Computed values

According to r2SCAN on r2SCAN+rVV10 geometries, a Si atom (bonded to 3 H and N, and to O of the surface) of intact adsorbed SiH3(NiPr2) on HfO$_2$(-111) (monoclinic, clean surface) (adsorption density 0.76 nm⁻²) (remark: at best metastable, as a reacted form is lower) has a ground-state Bader charge of Si of 2.83 e, a q$_{Bader}$(Si) with the core hole (hole charge included) of 2.22 e and an adsorbate Bader electron gain in the core-hole state (overstates charge transfer) of 0.29.

At the r2SCAN on r2SCAN+rVV10 geometries level, a Si atom (in C8H21N2Si; bonded to H and 2 N, and to N of the surface) of reacted SiH2(NEt2)2 (split into C8H21N2Si (on N and Si) and H (on Si)) on bare (0001) β-Si$_3$N$_4$ (adsorption density 0.67 nm⁻²) (remark: the surface is metastable, as it has a lower form; other products may be lower) shows a ground-state Bader charge of Si of 2.94 e, a q$_{Bader}$(Si) with the core hole (hole charge included) of 2.64 e and an adsorbate Bader electron gain in the core-hole state (overstates charge transfer) of 0.40.

At the r2SCAN on r2SCAN+rVV10 geometries level, a surface Si atom (bonded to 2 O and N, and to O of the adsorbate; 1.7 Å below the adsorbate-free surface's top heavy atom) beside reacted O3 (split into O2 (on Si) and H2NO (with NH2 from the slab, with no bond to the surface)) on amorphous Si2N2O with 1.7 NH2, 3.4 OH and 3.4 NH per nm² (coverage 0.85 per nm²) (remark: one small patch, and a learned potential made the glass; the surface is metastable, as it has a lower form; other products may be lower) shows a ground-state Bader charge of Si of 3.18 e and a q$_{Bader}$(Si) with the core hole (hole charge included) of 3.34 e.

At the r2SCAN on r2SCAN+rVV10 geometries level, a surface Si atom (bonded to H and 3 Si; 1.3 Å below the adsorbate-free surface's top heavy atom) beside reacted acetylacetone (enol) (split into C5H7O2 (on Si) and H (on Si)) on bare Si(111) reconstructed 2×2 with adatoms and rest atoms (adsorption density 0.65 nm⁻²) (remark: the real surface's full reconstruction is left out; other products may be lower) shows a ground-state Bader charge of Si of 0.60 e and a q$_{Bader}$(Si) with the core hole (hole charge included) of -0.71 e.